According to r2SCAN, L21 Fe<sub>2</sub>NbAl has an electron polaron mass of 0.29 m_e. At the r2SCAN+rVV10 and r2SCAN level, Ge<sub>3</sub>TeSe<sub>2</sub> (P3m1) shows an electron polaron mass of 0.23 m_e. According to r2SCAN, Li3SbS3 (Pna21) has an electron polaron mass of 1.0 m_e and a hole polaron mass of 3.1 m_e. At the r2SCAN level, LaMgON (Pca2<sub>1</sub>) shows an electron polaron mass of 2.3 m_e and a hole polaron mass of 2.1 m_e. According to r2SCAN, Ba<sub>3</sub>LaInO<sub>6</sub> (R-3c) has an electron polaron mass of 1.2 m_e. At the r2SCAN level, alpha-boron trioxide (P3<sub>1</sub>21) shows an electron polaron mass of 4.5 m_e. According to r2SCAN, Ca<sub>2</sub>Pt<sub>3</sub>O<sub>8</sub> (R-3m) has an electron polaron mass of 2.4 m_e. At the r2SCAN level, V2O5 (C2/m) shows an electron polaron mass of 6.2 m_e and a hole polaron mass of 9.7 m_e. According to r2SCAN, LaRhTeO<sub>6</sub> (P-31c) has an electron polaron mass of 14 m_e and a hole Frohlich coupling of 8.00. At the r2SCAN level, Sr<sub>7</sub>Zr(BO<sub>3</sub>)<sub>6</sub> (R-3) shows an electron polaron mass of 8.4 m_e. At the r2SCAN level, ZrTi<sub>2</sub>O<sub>6</sub> (Cm) shows an electron polaron mass of 7.1 m_e. According to r2SCAN+rVV10 and r2SCAN, LiC<sub>5</sub>H<sub>3</sub>O<sub>2</sub>N<sub>4</sub>·2H<sub>2</sub>O (P1) has an electron polaron mass of 6.1 m_e. According to r2SCAN, TiSn<sub>2</sub>O<sub>4</sub> (P4<sub>2</sub>/mbc) has an electron polaron mass of 3.6 m_e and a hole polaron mass of 1.9 m_e. At the r2SCAN level, layered perovskite strontium pyroniobate (Cmc2<sub>1</sub>) shows an electron polaron mass of 4.0 m_e. According to r2SCAN, MgPt(BO<sub>3</sub>)<sub>2</sub> (R-3) has an electron polaron mass of 6.9 m_e. At the r2SCAN level, SrPdTeO<sub>6</sub> (P312) shows an electron polaron mass of 6.1 m_e and a hole polaron mass of 13 m_e. At the r2SCAN+rVV10 and r2SCAN level, Sr<sub>3</sub>SiO (Imma) shows an electron polaron mass of 0.18 m_e and a hole polaron mass of 0.18 m_e. At the r2SCAN+rVV10 and r2SCAN level, Ca<sub>4</sub>Bi<sub>2</sub>Te (I-42d) shows an electron polaron mass of 1.4 m_e. According to r2SCAN+rVV10 and r2SCAN, Sb<sub>2</sub>TeS<sub>2</sub> (C2/m) has an electron polaron mass of 0.59 m_e. According to r2SCAN, monoclinic Nb<sub>12</sub>WO<sub>33</sub> has an electron polaron mass of 1.8 m_e. According to r2SCAN, Na2Ta2(P2O7)3 (P63/m) has an electron polaron mass of 7.1 m_e. According to r2SCAN, calcium zirconate (R3c) has an electron polaron mass of 7.7 m_e and a hole polaron mass of 14 m_e. At the r2SCAN level, hexagonal bismuth phosphate (P3<sub>1</sub>21) shows an electron polaron mass of 4.7 m_e. According to r2SCAN+rVV10 and r2SCAN, Ba<sub>4</sub>OI<sub>6</sub> (P6<sub>3</sub>mc) has an electron polaron mass of 4.5 m_e.